Calculated properties

| Formula | Space group | Functional | Result |
|---|---|---|---|
| Ca2Pd3As5 | No. 72 | DFT (r2SCAN) | average Bader charge of Ca 1.47 e; average Bader charge of Pd -0.37 e; average Bader charge of As -0.36 e |
| Hf3NiSb7 | No. 62 | DFT (r2SCAN) | average Bader charge of Hf 1.49 e; average Bader charge of Ni -0.28 e; average Bader charge of Sb -0.60 e |
| Li6FeO4 | No. 137 | r²SCAN+U | average Bader charge of Li 0.88 e; average Bader charge of Fe 1.26 e; average Bader charge of O -1.63 e |
| BaCa3Br8 | No. 166 | r²SCAN+rVV10 | average Bader charge of Ba 1.55 e; average Bader charge of Ca 1.58 e; average Bader charge of Br -0.78 e |
| BaPb2BrF5 | P4/nmm | DFT (r2SCAN) | average Bader charge of Ba 1.75 e; average Bader charge of Pb 1.50 e; average Bader charge of Br -0.73 e; average Bader charge of F -0.80 e |
| Y4ZrRh5 | No. 123 | DFT (r2SCAN) | average Bader charge of Y 1.61 e; average Bader charge of Zr 1.65 e; average Bader charge of Rh -1.62 e |
| C2H6KO10P2V2 | No. 2 | r²SCAN+U+rVV10 | average Bader charge of K 0.90 e; average Bader charge of V 2.26 e; average Bader charge of H 0.26 e; average Bader charge of C -0.69 e; average Bader charge of P 3.68 e; average Bader charge of O -1.29 e |
| ScCoRhSn | No. 216 | DFT (r2SCAN) | average Bader charge of Sc 1.54 e; average Bader charge of Co -0.34 e; average Bader charge of Rh -1.27 e; average Bader charge of Sn 0.07 e |
| Pt2MnGa | No. 123 | DFT (r2SCAN) | average Bader charge of Pt -0.87 e; average Bader charge of Mn 1.01 e; average Bader charge of Ga 0.73 e |
| V6Ga2Al | No. 2 | DFT (r2SCAN) | average Bader charge of V 0.26 e; average Bader charge of Ga -0.72 e; average Bader charge of Al -0.13 e |
| Ca2Au3Ga4Sb | No. 115 | DFT (r2SCAN) | average Bader charge of Ca 1.45 e; average Bader charge of Au -1.21 e; average Bader charge of Ga 0.24 e; average Bader charge of Sb -0.23 e |
| SrNiAuGa2 | No. 129 | DFT (r2SCAN) | average Bader charge of Sr 1.42 e; average Bader charge of Ni -0.49 e; average Bader charge of Au -1.23 e; average Bader charge of Ga 0.15 e |